- ScLiS$_2$ in #156, under biaxial strain of +1.5% in the (0001) plane: r²SCAN calculated band gap 1.14 eV
- WTeO$_3$Se$_3$ in #35: LDA calculated band gap 0.00 eV
- Mg$_3$FeS$_8$ in #148: GW (G0W0@PBE) calculated band gap 1.08 eV
- cubic TiPbO$_3$: HSE06 calculated band gap 2.76 eV
- ordered Sn$_{0.5}$Si$_{0.5}$O$_2$ in #9, uniaxial strain ∥ [100]: -1%: HSE06@PBE calculated band gap 4.51 eV
- AlB$_2$N$_3$ in #187, at a pressure of 4 GPa: PBE+D3(BJ) calculated band gap 0.00 eV
- ordered Ga$_{0.125}$Al$_{0.875}$N in #25, [001] axis strained by +1.5%, remaining dimensions unchanged: rev-vdW-DF2 calculated band gap 3.19 eV
- cubic perovskite TiSrO$_3$, uniaxial strain ∥ [111]: +2.25%: GW (G0W0@PBEsol) calculated band gap 3.20 eV; vs experiment: unstrained TiSrO3 (cubic perovskite, Pm-3m): band gap 3.2 eV
- LaYO3 in P-3m1: GW (G0W0@PBE) calculated band gap 5.82 eV
- rock salt AgCl in #225, initial structure: rock salt: GW (G0W0@PBE) calculated band gap 2.27 eV; vs experiment: band gap 3.2 eV (rock-salt, 300 K, indirect)
- ordered Hg$_{0.5}$Zn$_{0.5}$Se in #156, under biaxial strain of -0.5% in the (0001) plane: r²SCAN (remark: doubtful: the gap is so narrow that the bands may be crossed or inverted) calculated band gap 0.06 eV
- CoAuAs in #189, at a pressure of 2.5 GPa: PBEsol calculated band gap 0.00 eV